Task: estimate the DFT (LDA) result for Al4NPAs2 (#111).
Answer: Debye characteristic temperature from elastic data 491.4 K

Q: What does DFT-PBEsol give for In2AlBAs4 (#38)?
A: The Debye characteristic temperature from elastic data is 303.7 K.